r2SCAN with HSE06 band edges run on beta-distrontium silicate, point defect N_O, crystallographic site 4e, x/a = 0.29, y/b = 0.0, z/c = 0.57 finished: transition level above valence band (+3/+2) = 0.55 eV
r2SCAN meta-GGA run on FeInIrO6 (P-31c) finished: Curie Weiss temperature = -403 K